Compound & Symmetry & Case & Theory & Remark & Energy of formation [eV per atom] & lab value \\
\hline
BaSrHf2O6 & I-42m & - & PBE & doubtful: it includes the strain energy of another functional's geometry & -3.37 & - \\
triclinic MoTe$_4$Br & P$\bar{1}$ & nanosheet, 1 layer & r2SCAN & doubtful: it includes the strain energy of another functional's geometry & -0.30 & - \\
monoclinic Pb$_2$Si$_4$C$_3$Ge$_3$ & Cm & - & PBEsol & - & 0.40 & - \\
monoclinic TiSnSe$_4$ (titanium tin selenide) & P2/m & - & PBE+D3(BJ) & - & -0.68 & - \\
monoclinic CaSb$_2$ (calcium antimonide) & P2$_1$/m & - & PET-OMat-S (machine-learned potential) & - & -0.60 & - \\
Ti2TaNiPd2Ge3 & Amm2 & - & PBE & - & -0.54 & - \\
cubic Sr-La-In compound Sr$_2$LaIn & Fm$\bar{3}$m & - & RPBE & - & -0.05 & - \\
Hf2Zr3S10 & C2/m & sheet, 1 layer & r²SCAN+D3(BJ) & - & -1.81 & - \\
hexagonal Ti-Al compound TiAl & P$\bar{6}$m2 & - & BLYP & doubtful: it includes the strain energy of another functional's geometry & -0.25 & TiAl (P4/mmm): formation enthalpy = -75 kJ/mol, or -0.39 eV/atom \\
tetragonal Co-Pt-Al compound Co$_2$PtAl & I4/mmm & - & PBEsol & - & -0.36 & - \\
Ni2Si & Pnma & - & PBE & doubtful: it includes the strain energy of another functional's geometry & -0.54 & formation enthalpy = -132 kJ/mol (anti-PbCl2 type, low-temperature form, 298 K) \\
rhombohedral TaNb$_2$C$_3$ (tantalum niobium carbide) & R32 & - & PET-MAD-S 1.6 (machine-learned potential) & - & -0.34 & - \\
Pb3SSeTe & P3m1 & - & PET-OMAD-S (machine-learned potential) & - & -0.47 & - \\
monoclinic ordered Mg$_{0.25}$Zn$_{0.5}$Cd$_{0.25}$O & Pm & - & r2SCAN & - & -1.83 & - \\
Hf2TiCN2 & Imm2 & - & r2SCAN & doubtful: it includes the strain energy of another functional's geometry & -1.73 & - \\
monoclinic Mn-Co-Ni compound Mn$_3$Co$_2$Ni$_7$ & P2/m & - & MACE-MPA-0 (machine-learned potential) & - & -0.08 & - \\